| Compound | Case | Method | Distance from Ge to N (the nearest N) [Å] | Distance from Ge to N (the 2nd to 4th nearest N) [Å] |
|---|---|---|---|---|
| wurtzite InN | Ge substitutional on In, q = +1 | GGA-PBEsol | 1.93 | 1.94 |